[vdW-DF-cx] GeHfO8SiSn (space group Imm2, orthorhombic) (remark: doubtful: it includes the strain energy of another functional's geometry): energy of mixing from Sn2SiGeO8 and Hf2SiGeO8 in the Immm structure = 9.280 meV/atom